YAu<sub>2</sub> intermetallic [I4/mmm, no. 139] by AM05 → mean density of states in a window of roughly ±0.2 eV centred on E<sub>F</sub> 0.355 states/eV per atom, ⟨v<sub>F</sub>⟩ 6.629 10⁵ m/s
molybdenum platinum selenide (MoPtSe<sub>4</sub>) [P-6m2, no. 187] by LDA → mean density of states in a window of roughly ±0.2 eV centred on E<sub>F</sub> 0.510 states/eV per atom
CoNiCu intermetallic [I4mm, no. 107], (100) biaxial strain, ε = -2% by PBEsol → mean density of states in a window of roughly ±0.2 eV centred on E<sub>F</sub> 0.888 states/eV per atom, ⟨v<sub>F</sub>⟩ 3.151 10⁵ m/s, spin polarisation near the Fermi level -64.67 %, largest single-site spin moment (m<sub>max</sub>) 1.591 μB, half-trace of the in-plane stress tensor (compression negative) -8.316 GPa
NbMo intermetallic [Cmmm, no. 65], (100) biaxial strain, ε = -1.5% by LDA → mean density of states in a window of roughly ±0.2 eV centred on E<sub>F</sub> 0.577 states/eV per atom, ⟨v<sub>F</sub>⟩ 8.319 10⁵ m/s, E<sub>strain</sub> 10.67 meV per atom, half-trace of the in-plane stress tensor (compression negative) -7.214 GPa
hafnium zirconium vanadium nitride (HfZrVN<sub>3</sub>) [P3m1, no. 156], cell parameters taken from HfZrTiN<sub>3</sub> by r²SCAN → mean density of states in a window of roughly ±0.2 eV centred on E<sub>F</sub> 0.507 states/eV per atom
PtCo3Si4 [Amm2], +1.5% biaxial strain in the (010) plane by PBEsol → mean density of states in a window of roughly ±0.2 eV centred on E<sub>F</sub> 0.601 states/eV per atom, spin polarisation near the Fermi level -16.76 %, largest single-site spin moment (m<sub>max</sub>) 0.408 μB, E<sub>strain</sub> 4.208 meV per atom, half-trace of the in-plane stress tensor (compression negative) 4.110 GPa
FeCo<sub>3</sub>PtNi<sub>3</sub> intermetallic [P-4m2, no. 115] by PBEsol → mean density of states in a window of roughly ±0.2 eV centred on E<sub>F</sub> 1.112 states/eV per atom, spin polarisation near the Fermi level -60.31 %, largest single-site spin moment (m<sub>max</sub>) 2.634 μB
ZrTa intermetallic [Pm-3m, no. 221] by PBE → mean density of states in a window of roughly ±0.2 eV centred on E<sub>F</sub> 1.852 states/eV per atom, ⟨v<sub>F</sub>⟩ 4.404 10⁵ m/s